MnFeZn4 [P4/mmm], -0.8% uniaxial strain along [100] / DFT (LDA) / electronic density of states near the Fermi level (within about 0.2 eV) 0.568 states/eV per atom / spin polarization P close to the Fermi level -22.67 % / highest spin magnetic moment among all atomic sites 2.762 μ_B
yttrium tungsten oxide YWO4 [Cmmm], biaxially strained by -1% in the (001) plane / BEEF-vdW / electronic density of states near the Fermi level (within about 0.2 eV) 0.442 states/eV per atom / energy difference ΔE with respect to the unstrained lattice 2.544 meV atom⁻¹ / avg. in-plane stress (+ = tension) -2.687 GPa
ZrWMo [I4mm] / optB88-vdW / electronic density of states near the Fermi level (within about 0.2 eV) 0.658 states/eV per atom / mean magnitude of the group velocity on the Fermi surface 5.322 10⁵ m/s
TaTi2S5Se [P3m1] / MS1 / electronic density of states near the Fermi level (within about 0.2 eV) 0.309 states/eV per atom
Nb2TiAu2 [I4/mmm] / r2SCAN-L / electronic density of states near the Fermi level (within about 0.2 eV) 0.963 states/eV per atom
Tl3InP2Bi2 [C2] / r2SCAN+rVV10+SOC / electronic density of states near the Fermi level (within about 0.2 eV) 0.083 states/eV per atom
FeRhCoSi [F-43m], -1% uniaxial strain along [001] / HSE12s / electronic density of states near the Fermi level (within about 0.2 eV) 0.120 states/eV per atom / spin polarization P close to the Fermi level 100 % / highest spin magnetic moment among all atomic sites 3.692 μ_B / energy difference ΔE with respect to the unstrained lattice 0.801 meV atom⁻¹ / longitudinal stress in uniaxial tension (+) or compression (−) -2.088 GPa
Nb-Pd compound NbPd4 [I4/m], biaxially strained by -0.5% in the (001) plane / DFT-PBEsol / electronic density of states near the Fermi level (within about 0.2 eV) 0.791 states/eV per atom / energy difference ΔE with respect to the unstrained lattice 0.553 meV atom⁻¹ / avg. in-plane stress (+ = tension) -1.115 GPa
ScNb4Cu [P4/mmm] / rVV10 / electronic density of states near the Fermi level (within about 0.2 eV) 1.086 states/eV per atom
ScZrN2 [P4/mmm] / AM05 / electronic density of states near the Fermi level (within about 0.2 eV) 0.223 states/eV per atom / mean magnitude of the group velocity on the Fermi surface 8.697 10⁵ m/s
palladium tin selenide Pd5SnSe2 [I4/mmm], biaxially strained by -1.5% in the (001) plane / GAM / electronic density of states near the Fermi level (within about 0.2 eV) 0.389 states/eV per atom
La2Ge2Se [R-3m], at 2 GPa / DFT-HSE06 / electronic density of states near the Fermi level (within about 0.2 eV) 0.249 states/eV per atom
Zr4CN [I-4m2] / r2SCAN+SOC / electronic density of states near the Fermi level (within about 0.2 eV) 0.437 states/eV per atom
Nb5Ta2 [R-3m] / DFT (LDA) / electronic density of states near the Fermi level (within about 0.2 eV) 1.494 states/eV per atom
AlGa2NSb2 [P3m1] / DFT-PBEsol / electronic density of states near the Fermi level (within about 0.2 eV) 0.244 states/eV per atom
In2Al2N3Sb [Cm] / HLE17 / electronic density of states near the Fermi level (within about 0.2 eV) 0.159 states/eV per atom
Ti5Si [R32] / WC / electronic density of states near the Fermi level (within about 0.2 eV) 0.950 states/eV per atom
barium copper indium silicide BaCuInSi2 [I-4m2], at the lattice parameters of BaCuAlSi2 / LDA (VWN) / electronic density of states near the Fermi level (within about 0.2 eV) 0.212 states/eV per atom
Ca-Mg-Zn compound CaMg3Zn [I4mm] / LAK / electronic density of states near the Fermi level (within about 0.2 eV) 0.551 states/eV per atom
Ca-Bi compound CaBi [P63/mmc], biaxially strained by -0.8% in the (0001) plane / r2SCAN+SOC / electronic density of states near the Fermi level (within about 0.2 eV) 0.326 states/eV per atom / mean magnitude of the group velocity on the Fermi surface 7.573 10⁵ m/s / avg. in-plane stress (+ = tension) -0.655 GPa
Pt-Cd compound Pt3Cd [P4/mmm], at the lattice parameters of Pt3Au / BEEF-vdW / electronic density of states near the Fermi level (within about 0.2 eV) 1.169 states/eV per atom / mean magnitude of the group velocity on the Fermi surface 3.396 10⁵ m/s
Rh-Cu compound RhCu5 [P4/mmm] / PBEsol+SOC / electronic density of states near the Fermi level (within about 0.2 eV) 0.652 states/eV per atom
La-Mg-In compound LaMg6In2 [P4/mmm] / PBEsol+SOC / electronic density of states near the Fermi level (within about 0.2 eV) 0.426 states/eV per atom
Ag-Ti compound AgTi4 [I4/mmm], [100], [001] shear strain component = +3% / r2SCAN-L / electronic density of states near the Fermi level (within about 0.2 eV) 1.293 states/eV per atom / energy difference ΔE with respect to the unstrained lattice 3.233 meV atom⁻¹ / shear stress σs 2.080 GPa
Ti-Cu-Al compound TiCuAl4 [Amm2] / DFT-r2SCAN / electronic density of states near the Fermi level (within about 0.2 eV) 0.313 states/eV per atom / unscreened plasma energy averaged over polarisation directions 4.050 eV / product of resistivity and electron mean free path, averaged over directions 18.76 10⁻¹⁶ Ω m²
barium platinum oxide BaPt3O6 [Cmmm] / DFT-r2SCAN / electronic density of states near the Fermi level (within about 0.2 eV) 0.210 states/eV per atom / Voigt–Reuss–Hill shear modulus 53.61 GPa / VRH-averaged elastic modulus E 147.0 GPa / Poisson's ratio (Hill) 0.371 / aggregate compressional wave velocity VP 4.995 km/s / polycrystalline shear wave velocity 2.265 km/s
B32 lithium aluminide, biaxially strained by +0.75% in the (110) plane / DFT-r2SCAN / electronic density of states near the Fermi level (within about 0.2 eV) 0.154 states/eV per atom / mean magnitude of the group velocity on the Fermi surface 5.291 10⁵ m/s / unscreened plasma energy averaged over polarisation directions 2.558 eV / product of resistivity and electron mean free path, averaged over directions 43.07 10⁻¹⁶ Ω m² / energy difference ΔE with respect to the unstrained lattice 0.704 meV atom⁻¹ / avg. in-plane stress (+ = tension) 0.931 GPa
strontium zinc tin germanide SrZn2SnGe [I4mm], at the lattice parameters of SrZn2GaGe / HISS / electronic density of states near the Fermi level (within about 0.2 eV) 0.146 states/eV per atom
scandium nickel phosphide Sc2NiP [Amm2] / DFT (LDA) / electronic density of states near the Fermi level (within about 0.2 eV) 0.735 states/eV per atom / mean magnitude of the group velocity on the Fermi surface 2.436 10⁵ m/s
Y-Sc-Cu compound YScCu [I4mm] / AM05 / electronic density of states near the Fermi level (within about 0.2 eV) 1.429 states/eV per atom / mean magnitude of the group velocity on the Fermi surface 1.761 10⁵ m/s
Zr4GeC2P [P-6m2] / HISS / electronic density of states near the Fermi level (within about 0.2 eV) 0.261 states/eV per atom
Y-Ru-Zn compound YRuZn [P-6m2] / DFT (LDA) / electronic density of states near the Fermi level (within about 0.2 eV) 0.394 states/eV per atom / mean magnitude of the group velocity on the Fermi surface 5.579 10⁵ m/s